{"formula": "Sn2Pb3Si3", "sg": "P3m1", "xc": "LAK", "formation energy [eV per atom]": 0.4}
{"formula": "Ge7Sn5", "sg": "C2", "xc": "r²SCAN+rVV10", "remark": "doubtful: it includes the strain energy of another functional's geometry", "formation energy [eV per atom]": 0.2}
{"formula": "Ge2NbZr", "sg": "Immm", "xc": "PBEsol", "formation energy [eV per atom]": -0.5}
{"formula": "Ca3MgO4", "sg": "P4/mmm", "xc": "SevenNet-0 (machine-learned potential)", "formation energy [eV per atom]": -2.8}
{"formula": "ordered Cd3As1.5P0.5", "sg": "R-3m", "xc": "PBE", "remark": "doubtful: it includes the strain energy of another functional's geometry", "formation energy [eV per atom]": 0.1}
{"formula": "YCuAl", "sg": "P-62m", "xc": "PET-OMat-S (machine-learned potential)", "formation energy [eV per atom]": -0.5}
{"formula": "Cd2SeTe3Zn2", "sg": "C2", "xc": "PBEsol", "formation energy [eV per atom]": -0.4}
{"formula": "GePt3Si3Ti", "sg": "Pm", "xc": "PBEsol", "remark": "doubtful: it includes the strain energy of another functional's geometry", "formation energy [eV per atom]": -0.6}
{"formula": "Al3As2P", "sg": "Cm", "xc": "PBEsol", "formation energy [eV per atom]": -0.5}
{"formula": "ordered SnS1.5Te0.5", "sg": "P3m1", "xc": "LDA", "remark": "doubtful: it includes the strain energy of another functional's geometry", "formation energy [eV per atom]": -0.2}
{"formula": "Ge3PbS4", "sg": "Cm", "xc": "PBEsol", "formation energy [eV per atom]": -0.3}
{"formula": "AlGaNa2O4", "sg": "C2/m", "xc": "PBEsol", "formation energy [eV per atom]": -2.3}
{"formula": "SiGe15", "sg": "P3m1", "xc": "r²SCAN", "formation energy [eV per atom]": 0.0}
{"formula": "Co3Ni3PtW", "sg": "P-4m2", "xc": "vdW-DF-cx", "formation energy [eV per atom]": 0.0}
{"formula": "GaMn3", "sg": "Pm-3m", "xc": "AM05", "remark": "doubtful: it includes the strain energy of another functional's geometry", "formation energy [eV per atom]": 0.0}
{"formula": "B5Co5Mn2Ta3", "sg": "Pmmn", "xc": "PBE", "formation energy [eV per atom]": -0.5}